First-principles data

r²SCAN with HSE06 band edges predicts that O on the Bi site in Bi2Hf2PdRu (I-42d) (growth conditions giving the lowest defect formation energy) has an E_form at the VBM (q = 0) of 4.97 eV, an E_form at the VBM (q = -1) of 4.98 eV and an E_form at the VBM (q = -2) of 5.41 eV.